r2SCAN+D3(BJ) gives Ga4InO12Sc3 in No. 12 (remark: doubtful: it includes the strain energy of another functional's geometry) a ΔE_mix vs. P63/mmc InGaO3 and P63/mmc ScGaO3 of 7.791 meV atom⁻¹.
r2SCAN+D3(BJ) predicts that Ga4In3O12Sc in No. 12 (remark: doubtful: it includes the strain energy of another functional's geometry) has a ΔE_mix vs. P63/mmc InGaO3 and P63/mmc ScGaO3 of 7.915 meV atom⁻¹.